First-principles data

We ran SevenNet-l3i5 (machine-learned potential) on InGaAlAs3 (space group P3m1, #156) and found that its lowest zone-center optical phonon frequency (negative if imaginary) is 49.98 cm⁻¹.
When wurtzite HgS (uniaxial strain ∥ [11-20]: -3.6%, transverse dimensions constant) is calculated with Stillinger-Weber (force field), the lowest zone-center optical phonon frequency (negative if imaginary) is 53.83 cm⁻¹.
We ran PBE on L10 PdFe (space group P4/mmm, #123) and found that its lowest zone-center optical phonon frequency (negative if imaginary) is 163.4 cm⁻¹.
We ran PBEsol on SiGe2N4 (space group I-42d, #122) (-0.5% biaxial strain parallel to (001)) and found that its lowest zone-center optical phonon frequency (negative if imaginary) is 167.4 cm⁻¹, its relative permittivity εr (electronic contribution, averaged over directions) is 5.340, its directionally averaged long-wavelength refractive index is 2.311 and its Δn (ne − no) is 0.002.
When ordered Hf0.5Zr0.5Se2 (space group P-3m1, #164) is calculated with PBE+D3(BJ), the lowest zone-center optical phonon frequency (negative if imaginary) is 26.72 cm⁻¹.
We ran LDA on alpha-alane (AlH3) (-2.4% equibiaxial strain in (0001), other strain components zero) and found that its lowest zone-center optical phonon frequency (negative if imaginary) is 270.8 cm⁻¹.
When NiIn2 (space group Fm-3m) is calculated with PET-OMat-S (machine-learned potential), the lowest zone-center optical phonon frequency (negative if imaginary) is 128.1 cm⁻¹.
We ran MACE-MPA-0 (machine-learned potential) on Sr2LaNbO6 (space group P4/mmm) and found that its lowest zone-center optical phonon frequency (negative if imaginary) is -299.6 cm⁻¹.
We ran MACE-MPA-0 (machine-learned potential) on CrCoAs2 (space group Pmc2_1, #26) and found that its lowest zone-center optical phonon frequency (negative if imaginary) is 115.1 cm⁻¹.
We ran PBEsol on AlBN2 (space group Cm, #8) (+1.6% equibiaxial strain in (100), other strain components zero) and found that its lowest zone-center optical phonon frequency (negative if imaginary) is 247.5 cm⁻¹ and its relative permittivity εr (electronic contribution, averaged over directions) is 5.056.
When Au2Cu3NiSn2 (space group Pm) is calculated with MACE-MPA-0 (machine-learned potential), the lowest zone-center optical phonon frequency (negative if imaginary) is 36.52 cm⁻¹.
When wurtzite AlSb is calculated with PBEsol, the lowest zone-center optical phonon frequency (negative if imaginary) is 44.28 cm⁻¹.
We ran SevenNet-l3i5 (machine-learned potential) on B3NPAs (space group P3m1, #156) and found that its lowest zone-center optical phonon frequency (negative if imaginary) is -377.9 cm⁻¹.
When HfSi5N8 (space group Pm, #6) is calculated with SevenNet-0 (machine-learned potential), the lowest zone-center optical phonon frequency (negative if imaginary) is 64.92 cm⁻¹.
When Al4P3As (space group Amm2) is calculated with PBE, the lowest zone-center optical phonon frequency (negative if imaginary) is 87.06 cm⁻¹.
We ran bond-order (force field) on ordered CdSe0.5Te0.5 (space group P3m1, #156) (+1.5% biaxial strain parallel to (0001)) and found that its lowest zone-center optical phonon frequency (negative if imaginary) is 56.50 cm⁻¹.